Crystal & Space group & experiment & Theory & Remark & Magnetic moment [μB per atom] \\
\hline
BiSrLi & P6$_{3}$/mmc & - & r2SCAN+rVV10 & - & 0.0 \\
TiFeNi2 & P63/mmc & - & r2SCAN meta-GGA & - & 0.5 \\
Pb3(PF6)F5 & Amm2 & - & r2SCAN+rVV10 & - & 0.0 \\
K2Pt3S4 & Fmmm & - & r2SCAN meta-GGA & - & 0.0 \\
Co$_{4}$MgTh & P6$_{3}$mc & - & r2SCAN meta-GGA & - & 0.9 \\
Zn$_{8}$Pd$_{9}$Ca$_{2}$ & R-3m & - & r2SCAN meta-GGA & - & 0.0 \\
LiInSnF6 & R3 & - & r2SCAN meta-GGA & - & 0.0 \\
SnOsW & F-43m & - & r2SCAN meta-GGA & - & 0.0 \\
WSbO$_{5}$F & Cc & - & r2SCAN meta-GGA & - & 0.0 \\
AuBe5-type Ni$_{5}$Hf & - & - & r2SCAN meta-GGA & - & 0.2 \\
MnGe & P6$_{3}$/mmc & MnGe (B20, P213): saturation moment per atom 0.95 μB (in a saturating field, 5 K, approximate; field-induced technical saturation above about 13 T, helimagnet, magnetization curves) & r2SCAN meta-GGA & - & 1.5 \\
NiMgLa$_{3}$SrO$_{8}$ & Cm & - & r2SCAN+U & the magnetic order is undecided & 0.0 \\